First-principles data

Crystal, Symmetry, System, Functional, Calculated band gap E_g [eV]
LiAlW2Si3N8, Pm, -, HSE, 2.2
Ge6S7, Cmcm, start: r²SCAN, GW (G₀W₀@r2SCAN), 1.7